Calculated properties

r²SCAN+rVV10 with HSE06 band edges gives Te vacancy in Y2Te3 (space group R-3m) (site 6c at 0 0 0.22) (remark: further charges may be stable) a number of unpaired electrons (q = +2) of 0.00, a number of unpaired electrons (q = +1) of 1 and a number of unpaired electrons (q = 0) of 0.00.
r²SCAN with HSE06 band edges gives a lithium atom occupying a cadmium lattice site in ZnCdMg2S4 (space group I-42m) (remark: further charges may be stable) a number of unpaired electrons (q = 0) of 1 and a number of unpaired electrons (q = -1) of 0.00.
r²SCAN with HSE06 band edges gives a lithium atom occupying a magnesium lattice site in ZnMgSeS (space group R3m) (remark: further charges may be stable) a number of unpaired electrons (q = 0) of 1 and a number of unpaired electrons (q = -1) of 0.00.
r²SCAN+rVV10 with HSE06 band edges predicts that a lithium atom occupying a magnesium lattice site in ZnMgSe2 (space group P3m1) (remark: further charges may be stable) has a number of unpaired electrons (q = 0) of 1 and a number of unpaired electrons (q = -1) of 0.00.
r²SCAN with HSE06 band edges predicts that interstitial O in normal spinel Mg2TiO4 (space group Fd-3m) has a number of unpaired electrons (q = +2) of 2, a number of unpaired electrons (q = +1) of 1, a number of unpaired electrons (q = 0) of 0.00, a number of unpaired electrons (q = -1) of 1 and a number of unpaired electrons (q = -2) of 0.00.
r²SCAN+rVV10 with HSE06 band edges gives a selenium antisite on the tungsten site in WSeS (space group P-3m1) a number of unpaired electrons (q = 0) of 0.00, a number of unpaired electrons (q = -1) of 1 and a number of unpaired electrons (q = -2) of 0.00.
r²SCAN with HSE06 band edges gives Cl on S's site in hexagonal Ga2S3 (space group P61) (site 6a at 0.01 0.67 0.71) a number of unpaired electrons (q = +1) of 0.00, a number of unpaired electrons (q = 0) of 1 and a number of unpaired electrons (q = -1) of 0.00.
r²SCAN with HSE06 band edges gives a nitrogen atom occupying an oxygen lattice site in tetragonal WBaO4 a number of unpaired electrons (q = +3) of 0.00, a number of unpaired electrons (q = +2) of 1, a number of unpaired electrons (q = +1) of 0.00, a number of unpaired electrons (q = 0) of 1 and a number of unpaired electrons (q = -1) of 0.00.
r²SCAN with HSE06 band edges predicts that an aluminum vacancy in alumotantite (TaAlO4) has a number of unpaired electrons (q = +3) of 0.00, a number of unpaired electrons (q = 0) of 1, a number of unpaired electrons (q = -1) of 0.00 and a number of unpaired electrons (q = -3) of 0.00.
r²SCAN+rVV10 with HSE06 band edges gives an iron atom occupying a zinc lattice site in ZnCdTe2 (space group P3m1) a number of unpaired electrons (q = +1) of 5, a number of unpaired electrons (q = 0) of 4 and a number of unpaired electrons (q = -1) of 3.
r²SCAN+rVV10 with HSE06 band edges gives a manganese atom occupying a lanthanum lattice site in LaSrSbTe (space group R3m) (remark: further charges may be stable) a number of unpaired electrons (q = +1) of 3, a number of unpaired electrons (q = 0) of 4 and a number of unpaired electrons (q = -1) of 5.
r²SCAN+rVV10 with HSE06 band edges gives an aluminum vacancy in AlBa2SbSe5 (space group Cmc2_1) (remark: further charges may be stable) a number of unpaired electrons (q = +1) of 0.00, a number of unpaired electrons (q = -2) of 1 and a number of unpaired electrons (q = -3) of 0.00.
r²SCAN with HSE06 band edges predicts that the oxygen self-interstitial in Sc2ZnO4 spinel (remark: further charges may be stable) has a number of unpaired electrons (q = +1) of 1, a number of unpaired electrons (q = 0) of 0.00 and a number of unpaired electrons (q = -2) of 0.00.
r²SCAN with HSE06 band edges predicts that an aluminum vacancy in AlCa3P3 (space group Pnma) (remark: further charges may be stable) has a number of unpaired electrons (q = +3) of 0.00, a number of unpaired electrons (q = +2) of 1, a number of unpaired electrons (q = -2) of 1 and a number of unpaired electrons (q = -3) of 0.00.
r²SCAN with HSE06 band edges gives an antimony atom occupying a tin lattice site in Sn3TiO8 (space group Immm) (Wyckoff 2b, (x, y, z) = (0, 0.5, 0.5)) (remark: further charges may be stable) a number of unpaired electrons (q = +1) of 0.00 and a number of unpaired electrons (q = 0) of 1.
r²SCAN with HSE06 band edges predicts that Zr vacancy in La2Zr2O7 (space group Fd-3m) has a number of unpaired electrons (q = +4) of 0.00, a number of unpaired electrons (q = +1) of 1, a number of unpaired electrons (q = -1) of 1, a number of unpaired electrons (q = -2) of 0.00 and a number of unpaired electrons (q = -4) of 0.00.
r²SCAN with HSE06 band edges predicts that a germanium vacancy in monoclinic Cu2GeS3 has a number of unpaired electrons (q = 0) of 0.00, a number of unpaired electrons (q = -2) of 0.00 and a number of unpaired electrons (q = -3) of 1.
r²SCAN with HSE06 band edges gives Ce on Hf's site in CeHf3O8 (space group P-1) (site 2i at 0.22 0.71 0.48) (remark: further charges may be stable) a number of unpaired electrons (q = +3) of 1, a number of unpaired electrons (q = +1) of 1 and a number of unpaired electrons (q = 0) of 0.00.
r²SCAN with HSE06 band edges gives Cu on Be's site in BeCN2 (space group I-42d) a number of unpaired electrons (q = +1) of 2, a number of unpaired electrons (q = 0) of 1 and a number of unpaired electrons (q = -1) of 0.00.
r²SCAN with HSE06 band edges predicts that interstitial Cl in monoclinic ZrO2 (space group P21/c) (remark: further charges may be stable) has a number of unpaired electrons (q = +3) of 0.00, a number of unpaired electrons (q = +1) of 0.00, a number of unpaired electrons (q = 0) of 1 and a number of unpaired electrons (q = -1) of 0.00.
r²SCAN with HSE06 band edges gives a zinc vacancy in RhZnF5 (space group C2/c) (remark: further charges may be stable) a number of unpaired electrons (q = 0) of 2, a number of unpaired electrons (q = -1) of 1 and a number of unpaired electrons (q = -2) of 0.00.
r²SCAN with HSE06 band edges gives a silicon atom occupying a vanadium lattice site in VK3O3S (space group P2_1/m) a number of unpaired electrons (q = 0) of 1 and a number of unpaired electrons (q = -1) of 0.00.
r²SCAN with HSE06 band edges gives F on S's site in Ir2S3 (space group Pbcn) (site 4c at 0 0.55 0.25) (remark: further charges may be stable) a number of unpaired electrons (q = +1) of 0.00, a number of unpaired electrons (q = 0) of 1 and a number of unpaired electrons (q = -1) of 0.00.
r²SCAN with HSE06 band edges gives an aluminum vacancy in Al2SrS4 (space group Fddd) (Wyckoff position 32h (0.08, 0.3, 0.25)) (remark: further charges may be stable) a number of unpaired electrons (q = +3) of 0.00, a number of unpaired electrons (q = +2) of 1, a number of unpaired electrons (q = +1) of 0.00, a number of unpaired electrons (q = -1) of 0.00, a number of unpaired electrons (q = -2) of 1 and a number of unpaired electrons (q = -3) of 0.00.